Calculated properties

reaction in which H2O2 in water oxidizes the silicon–tin bond of the SiGeSn model cluster SiH2(OH)-SnH3, 3 additional explicit water molecules, 1 M etchant, stepwise oxidation; DLPNO-CCSD(T)/CBS//B3LYP-D4 plus ωB97M-V/SMD solvation (remark: this method missed its lab check; the change with temperature is unreliable); log10 k (Eyring, per bond, k in s⁻¹, 80 °C, 1 M etchant) -2.0
Sn(CH3)(OH)2-OSn(OH)2CH3 cluster (model of a Sn-oxo resist) undergoing Sn-O bond cleavage by HF2⁻ in aqueous solution, 3 additional explicit water molecules, 1 M etchant, pathway in which the metal first binds the incoming group; PBE0-D3(BJ)/SMD//B3LYP-D4 (remark: this method missed its lab check; the metal has fewer neighbors than in many solids, so may react far more easily than its film; the metal may hold too few waters; ωB97M-V's barriers on metals are below measured ones; forms with a further bridge, which can be much lower, were left out); log10 k (Eyring, per bond, k in s⁻¹, 25 °C, 1 M etchant) 8.3
cleavage of the Si(OH)F-Si back bond (the Si-Si bond) by water with H3PO4 as helper on an edge of a ten-atom Si cluster capped with H, representing a Si(100) face, in aqueous solution, plus 3 explicit H2O, etchant conc. 1 M, proceeding associatively; r²SCAN-D4/SMD//B3LYP-D4 (remark: this method missed its lab check; the change with temperature is unreliable); log10 k (Eyring, per bond, k in s⁻¹, 80 °C, 1 M etchant) -0.7; log10 k (Eyring, per bond, k in s⁻¹, 160 °C, 1 M etchant) -0.2
AlF2(H2O)–NHAl(OH)2(H2O) + H2O (aqueous Al–N cleavage, AlN cluster model), hydrolysis pathway, in pure water, 3 extra water molecules treated explicitly; LC-ωPBE-D3(BJ)/SMD//B3LYP-D4 (remark: this method missed its lab check; the change with temperature is unreliable; the metal has fewer neighbors than in many solids, so may react far more easily than its film; the metal may hold too few waters; ωB97M-V's barriers on metals are below measured ones; forms with a further bridge, which can be much lower, were left out); log10 k (Eyring, per bond, k in s⁻¹, 80 °C, pure water) 3.7; log10 k (Eyring, per bond, k in s⁻¹, 160 °C, pure water) 4.7
aqueous reaction of the HF2⁻ ion with B(OH)2-OSi(OH)3 (a model cluster for borosilicate glass) that breaks the B–O bond, etchant at 1 mol/L, no additional explicit waters, associative path; PBE0-D3(BJ)/SMD//B3LYP-D4 (remark: this method missed its lab check; the change with temperature is unreliable; with so few waters the barrier may be far off); log10 k (Eyring, per bond, k in s⁻¹, 80 °C, 1 M etchant) 3.9
the aqueous cleavage of the Si-N bond of Si(NHSiH3)2(NH2)-NH2 (a cluster model of silicon nitride) by HO2⁻ (keeping its O-O bond), 3 further explicit waters, etchant at 1 mol/L, associative path; PBE0-D3(BJ)/SMD//B3LYP-D4 (remark: this method missed its lab check; the change with temperature is unreliable; ωB97M-V's Si-N barriers are far below those from measured etch rates); log10 k (Eyring, per bond, k in s⁻¹, 80 °C, 1 M etchant) 5.6
SiF3–OSi(OH)3 + H2O (aqueous Si–O cleavage, SiO2 cluster model), pure water, 4 explicit water molecules added, via the associative pathway; ωB97M-V/C-PCM//B3LYP-D4 (remark: this method missed its lab check; the change with temperature is unreliable); log10 k (Eyring, per bond, k in s⁻¹, 80 °C, pure water) 5.2; log10 k (Eyring, per bond, k in s⁻¹, 160 °C, pure water) 4.6
aqueous oxidation of the Si-Si bond of Si(AsH2)(SiH3)(OH)-SiH3 (a cluster model of silicon with arsenic) by H2O2, 3 additional explicit water molecules, 1 M etchant, stepwise oxidation; LC-ωPBE-D3(BJ)/SMD//B3LYP-D4 (remark: this method missed its lab check; the change with temperature is unreliable); log10 k (Eyring, per bond, k in s⁻¹, 80 °C, 1 M etchant) -5.1
H3PO4-mediated Si–N bond scission in the SiCN model cluster Si(OH)3-N(CH3)SiH3 in water, plus 3 explicit H2O, etchant conc. 1 M, proceeding associatively; r²SCAN-D4/SMD//B3LYP-D4 (remark: this method missed its lab check; the change with temperature is unreliable; ωB97M-V's Si-N barriers are far below those from measured etch rates); log10 k (Eyring, per bond, k in s⁻¹, 80 °C, 1 M etchant) 7.1; log10 k (Eyring, per bond, k in s⁻¹, 160 °C, 1 M etchant) 6.0
the aqueous oxidation of the Si-Si bond of Si(SiH3)3-SiH3 (a cluster model of silicon) by H2O2 with HF, 3 further explicit waters, etchant at 1 mol/L, its parts already together, multistep oxidation; LC-ωPBE-D3(BJ)/SMD//B3LYP-D4 (remark: this method missed its lab check; the change with temperature is unreliable); log10 of the reaction rate per bond in 1/s from the Eyring equation at 80 °C with the preassociated etchant complex at 1 M -10.5
SiF3-NHSiH3 + H3PO4 reaction in water (Si–N bond breaking, silicon nitride cluster model), plus 6 explicit H2O, etchant conc. 1 M, proceeding associatively; LC-ωPBE-D3(BJ)/SMD//B3LYP-D4 (remark: this method missed its lab check; the change with temperature is unreliable; ωB97M-V's Si-N barriers are far below those from measured etch rates); log10 k (Eyring, per bond, k in s⁻¹, 80 °C, 1 M etchant) 6.0; log10 k (Eyring, per bond, k in s⁻¹, 160 °C, 1 M etchant) 5.6
Si(OH)F2–OSiH3 + H2O (aqueous Si–O cleavage, SiO2 cluster model), associative path, 1 extra explicit water, pure water; PBE0-D3(BJ)/SMD//B3LYP-D4 (remark: this method missed its lab check; the change with temperature is unreliable); log10 k (Eyring, per bond, k in s⁻¹, 80 °C, pure water) 1.7; log10 k (Eyring, per bond, k in s⁻¹, 160 °C, pure water) 2.4
the aqueous cleavage of the Si-C bond of Si(OH)F2-CH2SiH3 (a cluster model of SiC or SiCO) by water (helped by NH3), 3 further explicit waters, etchant at 1 mol/L, associative path; LC-ωPBE-D3(BJ)/SMD//B3LYP-D4 (remark: this method missed its lab check; the change with temperature is unreliable); log10 k (Eyring, per bond, k in s⁻¹, 80 °C, 1 M etchant) -9.4
aqueous cleavage of the Si-C bond of SiF3-C≡CH (a cluster model of a low-k film, as made or after a plasma) by acid hydrolysis with H3O⁺, plus 3 explicit H2O, etchant conc. 1 M, proceeding associatively; PBE0-D3(BJ)/SMD//B3LYP-D4 (remark: this method missed its lab check; the change with temperature is unreliable; probably too high, as the hydronium must stay beside the bond); log10 k (Eyring, per bond, k in s⁻¹, 80 °C, 1 M etchant) -6.2; log10 k (Eyring, per bond, k in s⁻¹, 160 °C, 1 M etchant) -4.6
Si(SiH3)2F-H cluster (silicon model) with its Si-H bond oxidized by H2O2 and F⁻ in aqueous solution, multi-step oxidation pathway, 3 extra explicit waters, 1 mol L⁻¹ pre-associated etchant; ωB97M-V/C-PCM//B3LYP-D4 (remark: this method missed its lab check; the change with temperature is unreliable); log10 of the reaction rate per bond in 1/s from the Eyring equation at 80 °C with the preassociated etchant complex at 1 M 0.2
breaking of the Si-O bond in a cluster model of SiO2, Si(OSiH3)3-OH, on reaction with NH2O⁻ in the aqueous phase, plus 3 explicit H2O, etchant conc. 1 M, proceeding associatively; ωB97M-V/C-PCM//B3LYP-D4 (remark: this method missed its lab check; the change with temperature is unreliable); log10 k (Eyring, per bond, k in s⁻¹, 80 °C, 1 M etchant) -0.3
acid hydrolysis of the In–P bond in the InP cluster model In(OH)2(H2O)-PH2 by aqueous H3O⁺, explicit solvation by 4 extra waters, 1 molar etchant, hydrolytic mechanism; r²SCAN-D4/SMD//B3LYP-D4 (remark: this method missed its lab check; the change with temperature is unreliable; the metal has fewer neighbors than in many solids, so may react far more easily than its film; the metal may hold too few waters; ωB97M-V's barriers on metals are below measured ones); log10 k (Eyring, per bond, k in s⁻¹, 80 °C, 1 M etchant) 1.0; log10 k (Eyring, per bond, k in s⁻¹, 160 °C, 1 M etchant) 3.1
SiF3-N(SiH3)2 + HF reaction in water (Si–N bond breaking, silicon nitride cluster model), plus 6 explicit H2O, etchant conc. 1 M, proceeding associatively; ωB97M-V/C-PCM//B3LYP-D4 (remark: this method missed its lab check; the change with temperature is unreliable; ωB97M-V's Si-N barriers are far below those from measured etch rates); log10 k (Eyring, per bond, k in s⁻¹, 80 °C, 1 M etchant) 5.8
aqueous hydrolysis of the Si–O bond in the Al silicate model cluster Si(OH)3-OAl(OH)2(H2O) with the assistance of H3PO4, plus 3 explicit H2O, etchant conc. 1 M, proceeding associatively; ωB97M-V/C-PCM//B3LYP-D4 (remark: this method missed its lab check; the change with temperature is unreliable; the metal has fewer neighbors than in many solids, so may react far more easily than its film; the metal may hold too few waters; forms with a further bridge, which can be much lower, were left out); log10 k (Eyring, per bond, k in s⁻¹, 80 °C, 1 M etchant) -0.3
the aqueous cleavage of the Si-Si bond of SiF3-SiH2CH3 (a cluster model of carbon-doped silicon) by F⁻, 3 further explicit waters, etchant at 1 mol/L, associative path; LC-ωPBE-D3(BJ)/SMD//B3LYP-D4 (remark: this method missed its lab check; the change with temperature is unreliable); log10 k (Eyring, per bond, k in s⁻¹, 80 °C, 1 M etchant) -3.6
the aqueous cleavage of the Zn-O bond of Zn(OH)(H2O)2-OIn(OH)2(H2O) (a cluster model of an oxide of In, Ga, Zn or Sn, such as IGZO or ITO) by HF, 3 further explicit waters, etchant at 1 mol/L, a path on which the metal first binds the new group; LC-ωPBE-D3(BJ)/SMD//B3LYP-D4 (remark: this method missed its lab check; the change with temperature is unreliable; the metal has fewer neighbors than in many solids, so may react far more easily than its film; the metal may hold too few waters; ωB97M-V's barriers on metals are below measured ones; forms with a further bridge, which can be much lower, were left out); log10 k (Eyring, per bond, k in s⁻¹, 80 °C, 1 M etchant) 6.9
H3O⁺-promoted hydrolysis of the Si–N bond of the Si3N4 model cluster SiF3-NHSiH3 in water, plus 2 explicit H2O, etchant conc. 1 M, proceeding associatively; PBE0-D3(BJ)/SMD//B3LYP-D4 (remark: this method missed its lab check; the change with temperature is unreliable; ωB97M-V's Si-N barriers are far below those from measured etch rates); log10 k (Eyring, per bond, k in s⁻¹, 80 °C, 1 M etchant) 3.7; log10 k (Eyring, per bond, k in s⁻¹, 160 °C, 1 M etchant) 4.0
Si–O bond-breaking reaction of SiF3-OAl(OH)2(H2O) (a molecular model of aluminum silicate) with HF and H3O⁺ acting together in water, 3 extra explicit H2O, [preassociated etchant] = 1 M, associative mechanism; ωB97M-V/C-PCM//B3LYP-D4 (remark: this method missed its lab check; the change with temperature is unreliable; the metal has fewer neighbors than in many solids, so may react far more easily than its film; the metal may hold too few waters; forms with a further bridge, which can be much lower, were left out); log10 of the reaction rate per bond in 1/s from the Eyring equation at 80 °C with the preassociated etchant complex at 1 M 6.4
rupture of the Si–N linkage of SiF3–N(SiH3)2 (a molecular model of silicon nitride) on reaction with the F⁻ ion in water, etchant at 1 mol/L, no additional explicit waters, associative path; r²SCAN-D4/SMD//B3LYP-D4 (remark: this method missed its lab check; the change with temperature is unreliable; rough, as its top isn't a saddle; with so few waters the barrier may be far off; ωB97M-V's Si-N barriers are far below those from measured etch rates); log10 k (Eyring, per bond, k in s⁻¹, 80 °C, 1 M etchant) -9.8
aqueous wet-etch step in which water breaks the Si-F bond of the post-halogen-etch silicon model cluster Si(SiH3)3-F, pure water, 6 explicit water molecules added, via the associative pathway; PBE0-D3(BJ)/SMD//B3LYP-D4 (remark: this method missed its lab check; rough, as its top isn't a saddle); log10 k (Eyring, per bond, k in s⁻¹, 25 °C, pure water) 3.2
Si-Si scission by OH⁻(aq) (Si model cluster: Si(SiH3)(OH)2-SiH3), with 1 more explicit water and 1 M etchant, adduct-forming associative path; r²SCAN-D4/SMD//B3LYP-D4 (remark: this method missed its lab check; the change with temperature is unreliable; with so few waters the barrier may be far off); log10 k (Eyring, per bond, k in s⁻¹, 80 °C, 1 M etchant) 6.3
H2O2-mediated Y–O bond scission in the Y2O3 model cluster YCl2(H2O)-OY(OH)2(H2O) in water without cleavage of the etchant's O–O bond, 3 additional explicit water molecules, 1 M etchant, pathway in which the metal first binds the incoming group; ωB97M-V/C-PCM//B3LYP-D4 (remark: this method missed its lab check; the metal has fewer neighbors than in many solids, so may react far more easily than its film; the metal may hold too few waters; ωB97M-V's barriers on metals are below measured ones; forms with a further bridge, which can be much lower, were left out); log10 k (Eyring, per bond, k in s⁻¹, 25 °C, 1 M etchant) 2.5
F⁻-mediated splitting of SiH2(GeH3)-GeH3 (SiGe model cluster) at its Si–Ge bond under aqueous conditions, plus 4 explicit H2O, etchant conc. 1 M, proceeding associatively; r²SCAN-D4/SMD//B3LYP-D4 (remark: this method missed its lab check; the change with temperature is unreliable; ωB97M-V's barriers for Ge and SiGe are far above those from measured etch rates); log10 k (Eyring, per bond, k in s⁻¹, 80 °C, 1 M etchant) 0.6
the aqueous cleavage of the Si-O bond of Si(CH2CH2CF3)(CH3)2-OSiH3 (a cluster model of a silylated oxide or low-k film) by OH⁻, 3 further explicit waters, etchant at 1 mol/L, associative path; r²SCAN-D4/SMD//B3LYP-D4 (remark: this method missed its lab check; the change with temperature is unreliable); log10 k (Eyring, per bond, k in s⁻¹, 80 °C, 1 M etchant) 0.7
aqueous cleavage of the Si-O bond of Si(OSiH3)2(O⁻)-OSiH3 (a cluster model of SiO2 in an alkali) by HF2⁻, plus 3 explicit H2O, etchant conc. 1 M, proceeding associatively; r²SCAN-D4/SMD//B3LYP-D4 (remark: this method missed its lab check; the change with temperature is unreliable; continuum solvation is poor at so high a charge); log10 k (Eyring, per bond, k in s⁻¹, 80 °C, 1 M etchant) 5.8
aqueous-phase Si–O bond scission by H3PO4 + H3O⁺ in the SiO2 model cluster SiF3-OSi(OH)3, 3 extra explicit H2O, [preassociated etchant] = 1 M, associative mechanism; ωB97M-V/C-PCM//B3LYP-D4 (remark: this method missed its lab check); log10 of the reaction rate per bond in 1/s from the Eyring equation at 25 °C with the preassociated etchant complex at 1 M 0.8
the aqueous cleavage of the Si-Sb bond of SiH2(OH)-SbH2 (a cluster model of antimony-doped silicon) by water (helped by H3PO4), 3 further explicit waters, etchant at 1 mol/L, direct path with no adduct; ωB97M-V/C-PCM//B3LYP-D4 (remark: this method missed its lab check; the change with temperature is unreliable); log10 k (Eyring, per bond, k in s⁻¹, 80 °C, 1 M etchant) 0.1; log10 k (Eyring, per bond, k in s⁻¹, 160 °C, 1 M etchant) 0.6